Simulation summary

With dielectric-dependent range-separated hybrid r²SCAN, we obtain for Mo_W in free-standing monolayer Janus 2H-WSSe (remark: a charge is only barely stable; such values missed their lab check) a (0/1-) thermodynamic transition level above the valence band edge of 2.75 eV, a (0/1-) thermodynamic transition level below the conduction band edge of 0.01 eV and a vacuum-aligned ε(0/-1) of -3.36 eV. Calculations on Bi at the Al position in cubic Ga7AlAs8 [F-43m] (ordered alloy) with DD-RSH-CAM (remark: spin-orbit coupling matters here, and is left out) yield a (2+/1+) thermodynamic transition level above the valence band edge of 0.46 eV, a (2+/1+) thermodynamic transition level below the conduction band edge of 1.25 eV, a (1+/0) thermodynamic transition level above the valence band edge of 0.94 eV and a (1+/0) thermodynamic transition level below the conduction band edge of 0.76 eV. Calculations on Sc on Hf's site next to Ta on Hf's site in monoclinic HfO2 [P21/c] (in its lowest form at each charge) with DD-r²SCAN (remark: not checked against measurements) yield a (0/1-) thermodynamic transition level above the valence band edge of 5.24 eV, a shift per unit pressure of the (0/-1) defect level measured from the valence band edge, ET − EV of 25 meV/GPa and a ∂(E_CBM − ε(0/-1))/∂P of -17 meV/GPa. Calculations on an interstitial Ti solute atom in hydrogenated amorphous silicon carbonitride SiCN:H (39% H) (most stable site in each amorphous cell, cell-averaged) with PBEsol on r²SCAN geometries (remark: not checked against measurements; the glass is a bond-switching model) yield a (2+/1+) thermodynamic transition level above the valence band edge of 0.39 eV.